Compound	Symmetry	System	Functional	Result
GaAl3P4	P-43m	V on Al's site	the study of a defect (r²SCAN, against HSE06's band edges)	defect formation energy at mid-gap under the most favorable growth conditions 1.58 eV
fergusonite LuNbO4	-	Cu interstitial	the study of a defect (r²SCAN, against HSE06's band edges)	defect formation energy at mid-gap under the most favorable growth conditions 2.29 eV; interstitial formation energy at mid-gap (elemental reference) 2.29 eV
monoclinic SiSeS	P2_1/c	Cd atom occupying a Si lattice site	the study of a defect (r²SCAN+rVV10, against HSE06's band edges, with one trapped carrier's self-interaction removed)	defect formation energy at mid-gap under the most favorable growth conditions 1.93 eV
monoclinic Cu2ZnSiTeSe3	Cm	Fe atom occupying a Cu lattice site	the study of a defect (r²SCAN, against HSE06's band edges)	defect formation energy at mid-gap under the most favorable growth conditions 0.93 eV
NiAs-type MgTe	P63/mmc	Li on Mg's site	the study of a defect (r²SCAN+rVV10, against HSE06's band edges)	defect formation energy at mid-gap under the most favorable growth conditions 0.02 eV
Ba7Sr5Mo4N16	P21	Sb on Mo's site	the study of a defect (r²SCAN, against HSE06's band edges)	defect formation energy at mid-gap under the most favorable growth conditions 4.36 eV
monoclinic CsBSe3	P2_1/c	H interstitial	the study of a defect (r²SCAN+rVV10, against HSE06's band edges, with one trapped carrier's self-interaction removed)	defect formation energy at mid-gap under the most favorable growth conditions 1.21 eV
hexagonal MoN2	P-6m2	P atom occupying a N lattice site	the study of a defect (r²SCAN, against HSE06's band edges)	defect formation energy at mid-gap under the most favorable growth conditions 2.68 eV
cubic Ga4As3P	P-43m	Fe atom occupying a Ga lattice site	the study of a defect (r²SCAN, against HSE06's band edges)	defect formation energy at mid-gap under the most favorable growth conditions 1.35 eV
triclinic InGa3O6	P-1	Sc atom occupying a Ga lattice site	the study of a defect (r²SCAN, against HSE06's band edges, with one trapped carrier's self-interaction removed)	defect formation energy at mid-gap under the most favorable growth conditions 0.11 eV
monoclinic HgCd2Se3	Cc	Cu atom occupying a Hg lattice site	the study of a defect (r²SCAN+rVV10, against HSE06's band edges, with one trapped carrier's self-interaction removed)	defect formation energy at mid-gap under the most favorable growth conditions 0.38 eV; E_form (lowest-energy defect site, midgap E_F, growth conditions favouring the defect) 0.38 eV
monoclinic Be2Si2As3P	C2	Ge atom occupying an As lattice site	the study of a defect (r²SCAN, against HSE06's band edges)	defect formation energy at mid-gap under the most favorable growth conditions 0.87 eV